First-principles data

We ran WC on K4Na2PSb [P-6m2] and found that its calculated band gap is 0.33 eV. When Mg₃Cd₂HgTe₆ [P3m1, No. 156] is calculated with MVS, the direction-averaged hole mass m_h (harmonic mean) is 0.438 mₑ.